First-principles data

r2SCAN+rVV10 predicts that an O atom (in C3NiO3; bonded to C; one of 3 alike) of the adsorbed product of the step Ni(CO)4 → Ni(CO)3* + CO on hydroxyl-covered monoclinic HfO₂(-111) with OH densities of 2.3 nm⁻² (terminal) and 2.3 nm⁻² (bridging) (coverage 0.76 per nm²) (remark: the product may have lower forms) has a length of the O–C bond of 1.14 Å and a height above the topmost non-hydrogen atom of the adsorbate-free surface of 2.1 Å.